Relaxed structures from a DFT study of these cases:
- N on O's site with added H near the interface of amorphous Al2O3 on β-Ga2O3(-201)
- N on O's site near the interface of amorphous Al2O3 on β-Ga2O3(-201)

They can include metastable forms and reference structures, such as a clean host or a free molecule. Learned potentials proposed many of the starting structures, and made any amorphous part.

A periodic cell (Al48Ga60HNO161, charge +2), relaxed in r2SCAN:
271
Lattice="10.5862 0 0 0.3246 10.5813 0 0 0 25.3893" pbc="T T T"
Al 0.452 9.925 0.028
Ga 5.956 8.669 0.128
Ga 3.668 6.648 0.214
Ga 7.815 0.131 0.418
Ga 9.871 2.241 0.35
Ga 1.681 4.22 0.45
O 3.369 4.845 0.816
O 5.436 6.929 0.783
O 7.595 9.06 1.032
O 0.976 2.655 1.087
O 0.392 5.501 1.073
O 4.753 9.94 1.101
O 9.58 0.454 1.174
O 3.871 1.899 1.238
O 6.197 4.008 1.16
O 8.381 6.119 1.161
O 6.644 1.42 1.261
O 2.599 7.68 1.278
O 10.479 8.473 1.301
O 1.838 10.415 1.31
O 8.802 3.373 1.403
Ga 6.444 5.867 2.014
Ga 4.33 3.747 2.077
Ga 2.069 1.583 2.231
Ga 1.031 7.167 2.235
Ga 8.683 8 2.176
Ga 3.203 9.258 2.161
Ga 5.059 0.769 2.411
Ga 7.263 2.881 2.476
Ga 9.371 4.93 2.476
Ga 10.837 10.09 2.624
O 4.932 5.287 3.131
O 2.759 3.193 3.166
O 7.114 7.336 3.152
O 3.309 0.366 3.297
O 5.497 2.503 3.323
O 9.887 6.691 3.26
O 7.66 4.612 3.363
O 2.063 6.016 3.426
O 4.276 8.171 3.419
O 1.485 8.81 3.4
O 9.255 9.417 3.447
O 0.618 1.055 3.484
O 6.441 10.236 3.513
O 8.313 1.752 3.603
O 10.509 3.915 3.574
Ga 3.775 6.478 3.946
Ga 5.98 8.509 4.002
Ga 7.791 0.075 4.127
Ga 10.003 2.246 4.137
Ga 1.65 4.343 4.058
Ga 3.182 0.498 5.15
Ga 9.751 6.846 5.126
Ga 5.364 2.622 5.162
Ga 7.547 4.739 5.205
Ga 1.382 8.923 5.236
O 4.884 0.941 5.731
O 0.841 7.254 5.746
O 7.05 3.056 5.773
O 9.248 5.177 5.75
O 3.061 9.411 5.761
O 2.032 1.694 5.936
O 1.485 4.475 5.931
O 3.659 6.584 5.865
O 5.857 8.674 5.897
O 7.691 0.215 5.972
O 9.855 2.376 5.993
O 4.225 3.802 5.963
O 6.401 5.933 5.95
O 8.603 8.011 5.952
O 10.79 10.133 5.967
Ga 2.638 3.233 6.941
Ga 4.836 5.369 6.928
Ga 4.088 8.322 6.944
Ga 6.26 10.401 6.92
Ga 0.499 1.098 6.966
Ga 8.129 1.978 6.965
Ga 10.274 4.121 6.994
Ga 1.89 6.212 6.954
Ga 7.054 7.447 6.961
Ga 9.237 9.546 6.963
O 9.329 0.741 7.975
O 6.594 1.351 7.987
O 0.898 2.886 7.987
O 3.105 5.008 7.995
O 0.343 5.631 8.017
O 5.273 7.087 7.987
O 2.524 7.75 7.968
O 7.46 9.191 7.982
O 4.723 9.858 7.985
O 8.701 3.522 8.056
O 1.526 0.037 8.215
O 3.662 2.141 8.151
O 5.871 4.29 8.213
O 8.068 6.388 8.242
O 10.259 8.497 8.223
Ga 5.381 2.557 8.508
Ga 3.223 0.459 8.749
Ga 7.55 4.735 8.836
Ga 9.768 6.823 8.792
Ga 1.37 8.932 8.764
Ga 9.206 0.907 9.817
Ga 0.767 3.062 9.84
Ga 5.187 7.219 9.847
Ga 7.339 9.387 9.834
Ga 2.965 5.171 9.852
H 5.07 3.759 10.265
O 0.312 1.366 10.399
O 5.175 2.79 10.429
O 2.472 3.483 10.403
O 6.855 7.714 10.443
O 9.037 9.813 10.407
O 4.708 5.516 10.468
O 5.846 0.021 10.597
O 3.116 0.642 10.616
O 10.222 4.282 10.625
O 4.018 8.412 10.614
O 1.261 9.1 10.628
N 8.034 2.136 10.659
O 7.422 4.943 10.717
O 1.838 6.36 10.664
O 9.67 7.009 10.663
Ga 1.353 0.286 11.61
Ga 4.636 9.977 11.581
Ga 6.481 1.52 11.669
Ga 3.472 2.424 11.662
Ga 8.673 3.724 11.658
Ga 0.27 5.793 11.686
Ga 7.927 6.698 11.705
Ga 2.456 7.891 11.664
Ga 10.099 8.762 11.652
Ga 5.741 4.722 11.99
O 4.125 3.987 12.646
O 10.723 10.301 12.632
O 4.76 1.272 12.663
O 1.973 1.815 12.652
O 8.557 8.216 12.679
O 2.894 9.63 12.658
O 9.694 2.604 12.837
O 6.874 3.37 12.779
O 1.302 4.694 12.847
O 9.116 5.442 12.774
O 6.376 6.229 12.817
O 0.7 7.552 12.779
O 5.686 8.993 12.84
O 7.54 0.48 12.854
O 3.485 6.86 12.937
Ga 9.248 0.912 13.369
Ga 0.812 3.024 13.394
Ga 7.385 9.376 13.429
Ga 2.954 5.182 13.468
Ga 5.124 7.394 13.523
Al 2.795 9.78 14.432
Al 4.672 1.26 14.49
Al 6.899 3.403 14.59
Al 9.143 5.532 14.605
Al 0.57 7.675 14.597
O 4.456 10.207 14.928
O 6.3 1.776 14.993
O 8.561 3.905 15.079
O 0.197 6.005 15.112
O 2.177 8.274 15.147
O 1.297 0.285 15.15
O 9.09 1.005 15.197
O 0.737 2.949 15.22
O 5.668 4.569 15.219
O 3.53 2.35 15.336
O 2.887 5.084 15.269
O 8.019 6.714 15.33
O 7.27 9.523 15.265
O 5.32 7.425 15.351
O 9.997 8.786 15.405
Al 6.435 6.119 15.941
Al 1.868 1.756 16.008
Al 7.314 0.704 16.115
Al 4.067 3.927 16.105
Al 9.648 2.767 16.223
Al 5.573 9.097 16.189
Al 10.512 10.384 16.181
Al 1.366 5.186 16.447
Al 8.473 8.311 16.435
O 7.96 2.296 17.047
Al 2.352 8.344 16.953
O 5.664 0.162 17.085
O 0.108 1.408 17.133
O 10.489 4.205 17.191
O 8.727 10.227 17.249
O 1.523 6.812 17.34
O 6.756 8.102 17.347
O 3.953 9.096 17.255
O 2.66 4.188 17.423
O 6.934 5.272 17.401
O 2.615 1.082 17.549
O 1.05 9.489 17.461
O 5.104 3.517 17.678
O 9.325 7.212 17.712
Al 4.098 0.179 17.92
Al 6.981 3.43 18.097
Al 1.094 0.468 18.283
Al 8.221 5.959 18.37
Al 3.809 4.12 18.73
Al 0.349 7.425 18.688
Al 7.761 0.505 18.809
Al 10.222 4.117 18.924
O 8.467 4.263 18.986
Al 6.609 8.264 19.123
O 6.64 1.912 19.182
O 10.699 5.765 19.562
O 2.068 7.913 19.637
O 4.364 0.453 19.67
O 4.159 5.569 19.661
O 7.482 6.812 19.727
O 4.901 8.343 19.707
O 7.531 9.627 19.724
O 9.128 0.694 19.899
O 0.459 2.879 19.865
O 10.268 8.614 19.924
O 1.127 0.187 19.956
O 3.478 2.941 20.005
Al 3.584 7.181 20.119
Al 5.201 2.068 20.288
Al 1.935 3.08 20.831
Al 4.41 9.716 20.799
Al 10.537 1.291 20.934
Al 1.223 9.113 20.882
Al 9.011 9.596 20.921
O 5.804 3.719 20.96
Al 5.014 5.303 21.338
Al 0.316 5.821 21.314
Al 7.973 6.49 21.403
O 1.655 4.666 21.678
O 9.231 5.238 21.838
O 4.069 6.865 21.802
O 2.903 9.439 21.765
O 8.633 8.031 21.94
O 10.582 10.242 21.923
O 5.384 1.475 21.979
O 1.554 1.826 21.96
O 0.877 7.347 21.991
O 6.391 6.237 22.073
O 5.539 9.313 22.083
O 9.478 2.207 22.224
O 8.127 10.569 22.31
Al 6.142 0.069 22.755
Al 5.597 3.133 22.772
O 4.279 4.4 22.756
Al 5.468 7.639 22.832
Al 8.878 3.739 22.9
Al 9.243 0.645 23.234
Al 2.641 4.754 23.181
O 7.183 3.698 23.49
Al 3.096 9.407 23.565
Al 1.73 1.713 23.69
Al 0.969 7.368 23.735
Al 8.616 8.262 23.704
O 6.904 7.948 23.995
O 3.048 0.527 24.102
O 2.053 3.399 24.155
O 2.185 6.134 24.207
O 9.86 7.019 24.24
O 4.259 8.156 24.189
O 1.513 8.951 24.254
O 0.223 1.021 24.354
O 5.265 2.41 24.412
O 9.749 4.128 24.407
O 9.397 9.714 24.397
O 6.193 10.489 24.507
O 8.251 1.657 24.67
Al 4.481 0.963 25.148
Al 6.816 2.872 25.15
Al 9.579 5.636 25.3

A periodic cell (Al48Ga60HNO161, charge +2), relaxed in r2SCAN:
271
Lattice="10.5862 0 0 0.3246 10.5813 0 0 0 25.3893" pbc="T T T"
Al 0.462 9.936 0.028
Ga 5.971 8.685 0.13
Ga 3.684 6.663 0.213
Ga 9.887 2.258 0.344
Ga 7.834 0.146 0.426
Ga 1.699 4.235 0.445
O 3.388 4.861 0.813
O 5.452 6.947 0.786
O 7.61 9.075 1.034
O 0.995 2.67 1.083
O 0.403 5.513 1.07
O 4.768 9.956 1.103
O 9.598 0.472 1.175
O 3.89 1.915 1.239
O 6.215 4.019 1.153
O 8.395 6.137 1.16
O 6.66 1.436 1.262
O 2.616 7.696 1.277
O 10.496 8.494 1.304
O 1.858 10.431 1.307
O 8.832 3.387 1.411
Ga 6.471 5.888 2.009
Ga 4.354 3.768 2.08
Ga 2.094 1.602 2.225
Ga 1.051 7.188 2.238
Ga 8.703 8.025 2.183
Ga 3.222 9.277 2.16
Ga 5.08 0.797 2.416
Ga 7.284 2.9 2.471
Ga 9.405 4.951 2.468
Ga 10.859 10.113 2.624
O 4.958 5.311 3.128
O 2.782 3.213 3.16
O 7.135 7.359 3.158
O 3.336 0.388 3.299
O 5.524 2.529 3.336
O 7.684 4.641 3.343
O 9.911 6.719 3.257
O 2.086 6.037 3.428
O 4.297 8.193 3.416
O 1.507 8.831 3.4
O 9.274 9.452 3.448
O 0.652 1.075 3.482
O 6.465 10.262 3.513
O 8.335 1.775 3.604
O 10.538 3.941 3.577
Ga 3.799 6.499 3.945
Ga 5.998 8.539 4
Ga 7.808 0.104 4.143
Ga 10.03 2.265 4.119
Ga 1.683 4.361 4.061
Ga 9.779 6.893 5.125
Ga 3.23 0.525 5.151
Ga 5.407 2.661 5.188
Ga 7.585 4.782 5.174
Ga 1.414 8.953 5.236
O 4.926 0.977 5.739
O 9.283 5.218 5.741
O 7.099 3.106 5.77
O 0.872 7.284 5.75
O 3.092 9.441 5.757
O 4.254 3.85 5.947
O 1.531 4.493 5.935
O 3.689 6.613 5.864
O 8.632 8.086 5.918
O 5.876 8.718 5.893
O 7.702 0.277 5.992
O 2.108 1.722 5.97
O 9.916 2.386 5.972
O 6.449 5.961 5.966
O 10.827 10.169 5.966
Ga 10.371 4.136 6.932
Ga 4.868 5.401 6.928
Ga 7.075 7.531 6.922
Ga 4.123 8.361 6.939
Ga 0.547 1.132 6.962
Ga 8.154 2.003 6.962
Ga 2.722 3.252 6.979
Ga 1.93 6.244 6.96
Ga 9.271 9.594 6.965
Ga 6.278 10.5 6.981
O 9.355 0.765 7.973
O 6.6 1.476 8.048
O 0.958 2.903 7.988
O 8.824 3.522 7.992
O 3.146 5.031 8
O 0.382 5.654 8.01
O 5.296 7.128 7.985
O 2.559 7.784 7.967
O 7.479 9.251 7.979
O 4.746 9.899 7.99
O 1.571 0.079 8.219
O 3.762 2.21 8.235
O 5.927 4.347 8.215
O 8.139 6.487 8.157
O 10.301 8.542 8.216
Ga 7.671 4.784 8.521
Ga 3.268 0.519 8.758
Ga 5.434 2.678 8.819
Ga 9.827 6.867 8.78
Ga 1.415 8.975 8.762
Ga 9.205 0.907 9.815
Ga 0.764 3.064 9.836
Ga 5.16 7.269 9.841
Ga 7.341 9.383 9.835
Ga 3.016 5.141 9.862
H 6.517 5.147 10.3
O 0.308 1.366 10.397
O 2.464 3.482 10.424
O 7.482 5.01 10.45
O 6.856 7.703 10.422
O 9.036 9.81 10.405
O 4.744 5.551 10.475
O 3.11 0.638 10.625
O 10.182 4.263 10.622
O 3.988 8.427 10.621
O 1.254 9.093 10.627
O 6.146 10.561 10.596
N 8.025 2.124 10.66
O 5.257 2.826 10.698
O 1.852 6.327 10.662
O 9.665 7.009 10.653
Ga 1.333 0.271 11.612
Ga 6.422 1.509 11.624
Ga 0.255 5.776 11.646
Ga 10.085 8.747 11.648
Ga 4.617 9.971 11.623
Ga 3.471 2.378 11.652
Ga 8.658 3.678 11.688
Ga 7.885 6.707 11.722
Ga 2.439 7.873 11.664
Ga 5.507 4.499 11.994
O 1.948 1.786 12.647
O 10.696 10.281 12.631
O 4.717 1.183 12.709
O 9.037 5.412 12.727
O 6.295 6.088 12.679
O 8.529 8.204 12.682
O 2.867 9.606 12.666
O 7.496 0.471 12.838
O 9.674 2.568 12.846
O 6.886 3.397 12.774
O 3.966 3.91 12.777
O 0.673 7.53 12.773
O 5.671 8.915 12.83
O 1.212 4.684 12.865
O 3.449 6.827 12.94
Ga 9.205 0.878 13.365
Ga 0.796 2.985 13.394
Ga 7.346 9.37 13.424
Ga 2.843 5.194 13.51
Ga 5.13 7.292 13.481
Al 2.776 9.748 14.436
Al 4.648 1.229 14.517
Al 6.883 3.397 14.587
Al 9.114 5.51 14.581
Al 0.539 7.658 14.593
O 4.436 10.168 14.939
O 6.28 1.77 14.994
O 8.549 3.886 15.071
O 10.747 5.989 15.104
O 2.147 8.245 15.149
O 1.279 0.255 15.156
O 9.065 0.982 15.194
O 0.717 2.921 15.221
O 5.644 4.553 15.22
O 2.843 5.077 15.304
O 7.989 6.692 15.302
O 5.31 7.39 15.316
O 7.248 9.508 15.26
O 3.508 2.323 15.364
O 9.969 8.77 15.398
Al 6.416 6.101 15.946
Al 1.845 1.728 16.016
Al 7.292 0.689 16.114
Al 4.041 3.908 16.113
Al 9.631 2.749 16.222
Al 5.544 9.07 16.168
Al 10.489 10.364 16.177
Al 8.448 8.296 16.424
Al 1.338 5.168 16.468
O 7.946 2.281 17.047
Al 2.328 8.319 16.954
O 5.639 0.14 17.075
O 0.088 1.384 17.133
O 10.468 4.186 17.195
O 8.704 10.211 17.246
O 1.493 6.793 17.345
O 6.73 8.075 17.333
O 3.933 9.062 17.253
O 2.636 4.168 17.445
O 6.929 5.253 17.398
O 1.021 9.46 17.465
O 2.592 1.046 17.553
O 5.09 3.51 17.682
O 9.301 7.202 17.704
Al 4.079 0.149 17.92
Al 6.968 3.417 18.097
Al 1.07 0.439 18.285
Al 8.21 5.943 18.372
Al 3.8 4.113 18.738
Al 0.325 7.424 18.683
Al 7.753 0.496 18.808
Al 10.206 4.105 18.93
O 8.453 4.249 18.992
Al 6.599 8.255 19.114
O 6.628 1.899 19.179
O 10.678 5.76 19.559
O 2.06 7.905 19.635
O 4.353 0.443 19.668
O 4.154 5.566 19.662
O 7.472 6.803 19.726
O 4.895 8.338 19.706
O 7.521 9.617 19.719
O 9.12 0.686 19.896
O 0.45 2.872 19.868
O 10.257 8.608 19.924
O 1.117 0.174 19.958
O 3.473 2.934 20.012
Al 3.577 7.176 20.119
Al 5.19 2.059 20.284
Al 1.927 3.076 20.831
Al 4.405 9.71 20.8
Al 10.532 1.284 20.933
Al 1.216 9.101 20.884
Al 9.004 9.595 20.918
O 5.801 3.715 20.953
Al 5.014 5.302 21.335
Al 0.311 5.822 21.311
Al 7.969 6.49 21.402
O 1.652 4.668 21.672
O 9.228 5.239 21.839
O 4.067 6.863 21.802
O 2.899 9.434 21.766
O 8.629 8.03 21.939
O 10.576 10.238 21.924
O 5.379 1.472 21.976
O 1.551 1.822 21.959
O 0.875 7.348 21.988
O 6.389 6.236 22.077
O 5.535 9.311 22.085
O 9.475 2.206 22.223
O 8.125 10.566 22.311
Al 6.14 0.069 22.754
Al 5.596 3.13 22.766
O 4.279 4.399 22.751
Al 5.469 7.638 22.834
Al 8.878 3.739 22.898
Al 9.243 0.647 23.234
Al 2.643 4.761 23.173
O 7.182 3.698 23.483
Al 3.099 9.409 23.564
Al 1.737 1.718 23.689
Al 0.972 7.372 23.734
Al 8.619 8.271 23.702
O 6.908 7.955 23.995
O 3.052 0.529 24.102
O 2.06 3.406 24.15
O 2.184 6.136 24.205
O 9.863 7.028 24.238
O 4.258 8.154 24.19
O 1.516 8.955 24.254
O 0.229 1.028 24.352
O 5.266 2.411 24.408
O 9.751 4.134 24.403
O 9.402 9.722 24.4
O 6.195 10.493 24.505
O 8.258 1.668 24.672
Al 6.816 2.875 25.144
Al 4.485 0.965 25.151
Al 9.586 5.644 25.297

A periodic cell (Al48Ga60HNO161, charge +1, net moment 1 μB), relaxed in r2SCAN:
271
Lattice="10.5862 0 0 0.3246 10.5813 0 0 0 25.3893" pbc="T T T"
Al 0.458 9.937 0.03
Ga 5.969 8.682 0.126
Ga 3.678 6.659 0.212
Ga 9.879 2.258 0.347
Ga 7.828 0.144 0.421
Ga 1.688 4.238 0.44
O 3.375 4.859 0.83
O 5.445 6.944 0.793
O 7.598 9.08 1.048
O 0.982 2.678 1.096
O 0.394 5.517 1.079
O 4.761 9.951 1.11
O 9.59 0.47 1.185
O 3.879 1.912 1.242
O 6.208 4.018 1.161
O 8.386 6.135 1.167
O 6.651 1.43 1.273
O 2.611 7.689 1.288
O 10.485 8.491 1.316
O 1.848 10.431 1.32
O 8.82 3.383 1.423
Ga 6.459 5.883 2.017
Ga 4.34 3.761 2.084
Ga 2.078 1.603 2.232
Ga 1.038 7.182 2.238
Ga 8.69 8.024 2.186
Ga 3.213 9.274 2.161
Ga 5.07 0.79 2.413
Ga 7.271 2.897 2.478
Ga 9.386 4.945 2.475
Ga 10.842 10.113 2.631
O 4.944 5.304 3.135
O 2.769 3.207 3.177
O 7.123 7.356 3.164
O 3.32 0.387 3.305
O 5.505 2.525 3.336
O 9.895 6.713 3.266
O 7.67 4.636 3.361
O 2.068 6.032 3.437
O 4.283 8.191 3.426
O 1.493 8.828 3.404
O 0.63 1.078 3.497
O 9.259 9.446 3.463
O 6.447 10.261 3.525
O 8.319 1.773 3.616
O 10.518 3.938 3.59
Ga 3.785 6.494 3.943
Ga 5.987 8.534 4.006
Ga 7.792 0.102 4.149
Ga 10.009 2.267 4.144
Ga 1.662 4.356 4.071
Ga 9.758 6.877 5.129
Ga 3.202 0.525 5.154
Ga 5.374 2.656 5.183
Ga 7.56 4.774 5.199
Ga 1.395 8.945 5.236
O 4.896 0.975 5.748
O 7.064 3.095 5.768
O 9.256 5.213 5.759
O 0.848 7.28 5.756
O 3.07 9.44 5.765
O 4.222 3.842 5.947
O 1.487 4.487 5.944
O 3.667 6.608 5.861
O 8.613 8.059 5.944
O 5.866 8.718 5.899
O 7.684 0.271 6
O 2.065 1.718 5.97
O 9.864 2.398 6.004
O 6.417 5.967 5.953
O 10.805 10.162 5.958
Ga 4.846 5.393 6.923
Ga 7.054 7.506 6.943
Ga 4.107 8.354 6.932
Ga 0.517 1.122 6.965
Ga 8.115 2.025 6.98
Ga 2.673 3.257 6.972
Ga 10.289 4.142 6.995
Ga 1.901 6.229 6.953
Ga 9.252 9.58 6.958
Ga 6.262 10.485 6.976
O 9.351 0.746 7.965
O 6.571 1.467 8.048
O 0.9 2.898 8.007
O 3.103 5.019 7.983
O 0.352 5.652 8.028
O 5.284 7.131 7.969
O 2.549 7.763 7.966
O 7.469 9.246 7.989
O 4.729 9.892 7.993
O 8.703 3.57 8.051
O 1.545 0.057 8.223
O 3.705 2.195 8.217
O 5.877 4.346 8.217
O 8.091 6.468 8.221
O 10.29 8.528 8.219
Ga 3.242 0.5 8.766
Ga 5.375 2.67 8.772
Ga 7.555 4.826 8.775
Ga 9.794 6.861 8.8
Ga 1.41 8.943 8.773
H 7.957 2.648 9.682
Ga 9.335 0.732 9.806
Ga 2.971 5.154 9.843
Ga 5.154 7.262 9.825
Ga 7.34 9.365 9.846
Ga 0.768 3.046 9.863
O 0.352 1.334 10.413
N 8.008 1.965 10.439
O 2.471 3.479 10.411
O 4.661 5.596 10.425
O 6.847 7.686 10.414
O 9.057 9.715 10.413
O 3.137 0.642 10.632
O 5.3 2.788 10.65
O 3.999 8.448 10.608
O 1.262 9.084 10.637
O 6.19 10.575 10.616
O 10.183 4.221 10.67
O 7.474 4.867 10.67
O 1.826 6.347 10.652
O 9.66 6.967 10.675
Ga 1.376 0.264 11.648
Ga 4.642 9.976 11.624
Ga 6.428 1.531 11.692
Ga 3.517 2.419 11.657
Ga 5.679 4.548 11.692
Ga 0.286 5.782 11.681
Ga 7.867 6.68 11.707
Ga 2.466 7.873 11.663
Ga 10.097 8.711 11.696
Ga 8.675 3.831 11.847
O 1.985 1.809 12.643
O 10.707 10.284 12.626
O 4.733 1.187 12.718
O 6.956 3.302 12.736
O 4.128 3.959 12.662
O 6.321 6.071 12.691
O 8.522 8.182 12.683
O 2.882 9.607 12.674
O 7.528 0.451 12.807
O 9.697 2.556 12.781
O 9.11 5.454 12.812
O 0.688 7.529 12.794
O 5.684 8.91 12.826
O 1.289 4.678 12.851
O 3.464 6.84 12.941
Ga 9.218 0.883 13.366
Ga 0.812 2.996 13.385
Ga 7.358 9.366 13.428
Ga 2.962 5.149 13.465
Ga 5.157 7.273 13.475
Al 4.657 1.22 14.532
Al 2.791 9.737 14.45
Al 6.882 3.393 14.562
Al 9.137 5.523 14.649
Al 0.566 7.653 14.62
O 4.45 10.158 14.932
O 6.292 1.766 14.982
O 1.29 0.257 15.138
O 8.553 3.885 15.053
O 0.192 5.986 15.125
O 9.079 0.987 15.187
O 0.715 2.914 15.204
O 5.664 4.548 15.211
O 2.168 8.242 15.17
O 2.874 5.055 15.269
O 8.001 6.699 15.33
O 5.325 7.386 15.314
O 7.257 9.509 15.259
O 3.514 2.322 15.354
O 9.981 8.766 15.402
Al 6.423 6.093 15.947
Al 1.843 1.724 16.013
Al 7.291 0.692 16.129
Al 4.056 3.905 16.11
Al 9.636 2.744 16.217
Al 5.553 9.069 16.173
Al 10.495 10.364 16.184
Al 8.454 8.309 16.445
Al 1.362 5.172 16.463
O 7.957 2.288 17.034
Al 2.337 8.324 16.986
O 5.63 0.151 17.051
O 0.102 1.389 17.122
O 10.478 4.183 17.182
O 8.711 10.216 17.243
O 1.498 6.794 17.349
O 6.736 8.089 17.341
O 3.946 9.065 17.259
O 2.647 4.181 17.435
O 6.931 5.253 17.402
O 2.597 1.05 17.549
O 1.035 9.478 17.453
O 5.09 3.517 17.664
O 9.305 7.195 17.709
Al 4.086 0.157 17.925
Al 6.971 3.406 18.097
Al 1.069 0.445 18.298
Al 8.213 5.939 18.377
Al 3.809 4.114 18.733
Al 0.323 7.417 18.703
Al 7.786 0.521 18.843
Al 10.218 4.097 18.921
O 8.465 4.245 18.985
Al 6.615 8.261 19.124
O 6.624 1.906 19.162
O 10.698 5.74 19.558
O 2.098 7.905 19.619
O 4.367 0.441 19.671
O 4.171 5.561 19.664
O 7.476 6.799 19.729
O 4.913 8.336 19.716
O 7.537 9.621 19.718
O 9.143 0.681 19.896
O 0.467 2.862 19.854
O 10.294 8.581 19.929
O 1.166 0.168 19.963
O 3.486 2.932 20.003
Al 3.599 7.172 20.123
Al 5.215 2.061 20.283
Al 1.939 3.06 20.824
Al 4.407 9.71 20.803
Al 10.526 1.268 20.913
Al 1.227 9.1 20.857
Al 9.054 9.594 20.881
O 5.814 3.715 20.966
Al 5.027 5.294 21.342
Al 0.323 5.813 21.31
Al 7.983 6.489 21.405
O 1.661 4.651 21.671
O 9.238 5.232 21.842
O 4.081 6.855 21.808
O 2.909 9.419 21.773
O 8.642 8.026 21.933
O 10.597 10.233 21.93
O 5.396 1.469 21.98
O 1.568 1.817 21.96
O 0.904 7.318 22.002
O 6.403 6.233 22.083
O 5.538 9.311 22.091
O 9.493 2.205 22.242
O 8.14 10.544 22.325
Al 6.156 0.062 22.753
Al 5.606 3.13 22.764
O 4.287 4.4 22.766
Al 5.478 7.636 22.833
Al 8.889 3.731 22.902
Al 9.256 0.643 23.221
Al 2.646 4.753 23.172
O 7.19 3.7 23.493
Al 3.098 9.404 23.563
Al 1.735 1.714 23.683
Al 0.976 7.365 23.736
Al 8.622 8.286 23.683
O 6.913 7.958 24.001
O 3.051 0.525 24.107
O 2.059 3.401 24.156
O 2.187 6.123 24.222
O 9.863 7.037 24.245
O 4.262 8.15 24.196
O 1.521 8.946 24.269
O 0.234 1.024 24.367
O 5.268 2.416 24.413
O 9.751 4.138 24.418
O 9.406 9.725 24.413
O 6.196 10.494 24.511
O 8.256 1.671 24.686
Al 4.485 0.97 25.146
Al 6.817 2.88 25.145
Al 9.579 5.654 25.299
